Within derived from AMSET without the carriers' screening of phonons (r2SCAN's bands fitted to HSE06's, with spin-orbit coupling), and from the phonons' Boltzmann equation (r2SCAN+rVV10), tetragonal ordered Mg0.5Cd0.5SnP2 (I-4) is found to have a maximum n-type thermoelectric figure of merit at 600 K (κL scaled from 300 K) of 0.072.
Within derived from AMSET without the carriers' screening of phonons (r2SCAN's bands fitted to HSE06's, with spin-orbit coupling), and from the phonons' Boltzmann equation (r2SCAN+rVV10), chalcopyrite lithium gallium telluride is found to have a maximum n-type thermoelectric figure of merit at 600 K (κL scaled from 300 K) of 0.308.
Within derived from AMSET without the carriers' screening of phonons (r2SCAN's bands fitted to HSE06's, with spin-orbit coupling), and from the phonons' Boltzmann equation (r2SCAN+rVV10), tetragonal ordered Mg0.75Zn0.25Te (I-42m) (temperature: 300) is found to have a maximum n-type thermoelectric figure of merit at 600 K (κL scaled from 300 K) of 0.0466.
Sr2SeS (R-3m) was studied in derived from AMSET without the carriers' screening of phonons (r2SCAN's bands fitted to HSE06's, with spin-orbit coupling), and from the phonons' Boltzmann equation (r2SCAN), where its maximum n-type thermoelectric figure of merit at 600 K (κL scaled from 300 K) equals 0.124.